First-principles data

| compound | case | functional | remark | result |
|---|---|---|---|---|
| (0001) surface of β-Si₃N₄ with 6.0 OH and 6.0 NH groups per square nanometre | reaction O-[C3H9Si]* + MoCl5 → O-MoCl4* + [C3H9Si]Cl at a full inhibitor layer of (dimethylamino)trimethylsilane (bound by SiMe3(NMe2) + H* → SiC3H9* + C2H7N; 2.0 per nm²), 1.50 nm² supercell | optB88-vdW//r2SCAN+rVV10 | not checked against measurements; from a constrained structure, not a true saddle; the slab has a lower form | transition-state energy (relative to the separated reactants) 1.52 eV; activation barrier (from the adsorbed state) 2.12 eV |
| amorphous SiO2 with 4.1 OH per nm² | reaction O-[C3H9Si]* + Hf(OiPr)4 → O-Hf(OiPr)3* + [C3H9Si]OiPr (Hf(OiPr)4 = tetraisopropoxohafnium) at a full inhibitor layer of (dimethylamino)trimethylsilane (bound by SiMe3(NMe2) + H* → SiC3H9* + C2H7N; 2.8 per nm²), 1.45 nm² cell | r2SCAN+rVV10 | not checked against measurements; an unconfirmed saddle; one patch of a glass that a learned potential made; the slab has a lower form | transition-state energy (relative to the separated reactants) 1.25 eV; activation barrier (from the adsorbed state) 2.08 eV |
| amorphous Al₂O₃ with 7.2 OH/nm² | reaction [C2H5S]* + Mo(CO)6 → [C2H5S]Mo(CO)5* + CO at a full inhibitor layer of ethanethiol (bound by EtSH + OH* → C2H5S* + H2O; 4.5 per nm²), less one molecule per cell,, 1.11 nm² supercell | ωB97M-V//r2SCAN+rVV10 | not checked against measurements; one patch of a glass that a learned potential made; the slab has a lower form | transition-state energy (relative to the separated reactants) 0.53 eV; activation barrier (from the adsorbed state) 1.28 eV; reaction energy (from the separated reactants to the adsorbed products) -0.18 eV; reaction energy (from the separated reactants to the separated products) 0.04 eV |
| clean TiN (100) facet | reaction [C6H6N]* + Zr(NMe2)4 → NMe2* + [C6H6N]Zr(NMe2)3* (Zr(NMe2)4 = tetrakis(dimethylamido)zirconium) at a full inhibitor layer of aniline (bound by aniline → C6H6N* + ½ H2; 4.5 per nm²), less one molecule per cell,, 1.78 nm² supercell | optB88-vdW//r2SCAN+rVV10 | not checked against measurements; an unconfirmed saddle | transition-state energy (relative to the separated reactants) 0.59 eV; activation barrier (from the adsorbed state) 1.58 eV |
| bare Ru(0001) slab | reaction Ru(EtCp)2 → C14H17Ru* + H* (by C-H scission; Ru(EtCp)2 = bis(ethylcyclopentadienyl)ruthenium) at a full inhibitor layer of hexamethyldisilazane (bound by SiMe3(NHSiMe3) → Si2C6H18N* + ½ H2; 1.9 per nm²), less one molecule per cell,, 1.57 nm² supercell | rev-vdW-DF2//r2SCAN+rVV10 | not checked against measurements; a higher saddle may lie on the way; other bonds change too | transition-state energy (relative to the separated reactants) -0.84 eV; shift of the transition-state energy by the inhibitor (inhibited less uninhibited surface, each at its best site) 0.99 eV |
| bare W(110) slab | reaction HfCl4 → HfCl4* (between the inhibitors) at a full inhibitor layer of (dimethylamino)trimethylsilane (bound by SiMe3(NMe2) → SiC5H14N* + ½ H2; 2.0 per nm²), 1.48 nm² supercell | r2SCAN+rVV10 | not checked against measurements; the inhibitors move aside, over an unknown barrier; the top may be a constrained point on the way into the layer | transition-state energy (relative to the separated reactants) -0.16 eV; activation barrier (from the adsorbed state) 0.24 eV |
| amorphous HfO₂ with 6.7 OH/nm² | reaction O-H* + MoCl5 → O-MoCl4* + HCl at a full inhibitor layer of ethanol (bound by EtOH + OH* → C2H5O* + H2O; 5.9 per nm²), less one molecule per cell,, 1.19 nm² supercell | rev-vdW-DF2//r2SCAN+rVV10 | not checked against measurements; from a constrained structure, not a true saddle; one patch of a glass that a learned potential made | transition-state energy (relative to the separated reactants) -0.12 eV; shift of the transition-state energy by the inhibitor (inhibited less uninhibited surface, each at its best site) 1.52 eV |
| native oxide of molybdenum, modeled as amorphous MoO₃ with 4.1 OH per nm² | reaction Hacac → acac* + H* (by O-H scission; Hacac = acetylacetone (enol)), 1.46 nm² supercell | HSE06-D3(BJ)//r2SCAN+rVV10 | r2SCAN+rVV10 missed its lab check on barriers; one patch of a glass that a learned potential made | transition-state energy (relative to the separated reactants) -0.51 eV |
| bare Cu(111) slab | reaction SiH2I2 → SiHI2* + H* at a full inhibitor layer of butanethiol (bound by BuSH → C4H9S* + ½ H2; 6.1 per nm²), 1.48 nm² supercell | r2SCAN+rVV10 | not checked against measurements; a higher saddle may lie on the way; an unconfirmed saddle; other bonds change too; the inhibitors move aside, over an unknown barrier | transition-state energy (relative to the separated reactants) 2.05 eV; activation barrier (from the adsorbed state) 2.34 eV; shift of the transition-state energy by the inhibitor (inhibited less uninhibited surface, each at its best site) 3.30 eV |
| bare Mo(110) slab | reaction C4H11OSi* + H2 → SiMe3(OMe) + H* at a full inhibitor layer of methoxytrimethylsilane (bound by SiMe3(OMe) → SiC4H11O* + ½ H2; 2.6 per nm²), 1.54 nm² supercell | RPBE//r2SCAN+rVV10 | r2SCAN+rVV10 missed its lab check on layers' densities and losses; a barrierless path may exist; a higher saddle may lie on the way; a lower path may exist; the saddle covers only part of the step | transition-state energy (relative to the separated reactants) 0.46 eV; largest barrier from a minimum on the path itself 1.58 eV |
| carbon-doped oxide (SiCOH) with one CH3 for every three Si (amorphous Si₃₀C₁₀O₅₅H₃₀ model) | reaction Si-CH3 + H2 → Si-H + CH4 of one molecule with one Si-CH3 bond, averaged over 3 representative bonds | r2SCAN on r2SCAN+rVV10 geometries | barely checked against measurements; the glass is a bond-switching model; probably about 0.2 eV too low, to judge by coupled cluster on molecules | transition-state energy (relative to the free gas and the empty glass) 3.01 eV; activation barrier (from the molecule's lowest state beside the bond) 2.97 eV |